amorphous InGaZnO₄ generated with a cooling rate of 270 K/ps, Ga atom (neighbours O at 1.81, 1.90, 1.93, 1.97 and 2.12 Å; nearest metal Ga at 2.86 Å), melt-quench model no. 5, without defects by r²SCAN ΔSCF (remark: not checked against measurements; a learned potential made the glass) => Ga 2p binding energy relative to the average for gallium in the defect-free film -0.35 eV